C15 NaPt₂
functional: LDA
remark: doubtful
density of states N(E) averaged over approximately E_F ± 0.2 eV: 0.408 states/eV per atom

trigonal Mo₂SeTe₃ (P-3m1), P-3m1 atomic arrangement with 20% mixed pairs
functional: HSE06@PBE
calculated VBM–CBM gap: 0.89 eV

hexagonal TiMoN₂ (P-6m2)
functional: PET-OMAD-S (machine-learned potential)
Voigt–Reuss–Hill shear modulus: 194.0 GPa
modulus of elasticity (Hill average): 478.1 GPa
elastic stiffness constant C11: 548.0 GPa
elastic stiffness constant C12: 160.5 GPa
elastic stiffness constant C13: 156.0 GPa
elastic stiffness constant C33: 641.6 GPa

tetragonal FeYAsS (P4/nmm), spins antiparallel between neighbouring (110) planes
functional: WC
magnetic moment per atom: 0.00 μ_B/atom

orthorhombic CdZnS₂ (Ima2), biaxially strained by -4.5% in the (100) plane
functional: r2SCAN
average volume per atom: 21.4 Å3/atom

cubic PtSi (P2₁3), at the lattice parameters of CoSi
functional: AM05
density of states N(E) averaged over approximately E_F ± 0.2 eV: 0.250 states/eV per atom

cubic Ba₂AlNbO₆ (Fm-3m)
functional: PBEsol
orientationally averaged effective hole mass (harmonic average): 1.172 m_e
Voigt–Reuss–Hill shear modulus: 103.4 GPa
modulus of elasticity (Hill average): 258.9 GPa
isotropic Poisson ratio (VRH): 0.252
longitudinal sound velocity v_l (polycrystalline): 6.935 km s⁻¹

hexagonal SbVSe₄ (P-6m2)
functional: PBE+D3(BJ)
average volume per atom: 22.3 Å3/atom

triclinic LuAgSb₄O₁₂ (P-1)
functional: vdW-DF-C09
remark: doubtful: it includes the strain energy of another functional's geometry
ΔH_f: -1.54 eV/atom

trigonal In₂PSb (P3m1), +1% (0001) biaxial strain, out-of-plane dimension fixed
functional: SCAN
calculated VBM–CBM gap: 0.00 eV

monoclinic Ca₃Ti₂SnO₉ (Cm)
functional: PBE
mean bond length between the Ca site and its 8 nearest neighbours: 2.591 angstrom

trigonal CdZnSeTe (P3m1), uniaxial strain ∥ [11-20]: -0.8%
functional: PBEsol
a-axis lattice constant: 4.295 angstrom
lattice parameter c: 7.051 angstrom
crystal density: 5.699 g/cm³
average nearest-neighbour interatomic distance: 2.537 angstrom
shortest Cd–neighbor distance in the first coordination shell: 2.636 angstrom
first-shell Cd bond distance (max.): 2.803 angstrom

rhombohedral GaAl₄Sb₅ (R3m)
functional: PBEsol
ΔH_f: -0.12 eV/atom

cubic AgCuNiAl (F-43m)
functional: r2SCAN
average volume per atom: 13.2 Å3/atom

sinoite (Si₂N₂O), -3% (010) biaxial strain, out-of-plane dimension fixed
functional: r2SCAN
strain energy per atom: 24.37 meV/atom
mean in-plane normal stress in the tension-positive convention: -11.06 GPa

tetragonal SrMoO₄
functional: HSEsol
calculated VBM–CBM gap: 5.14 eV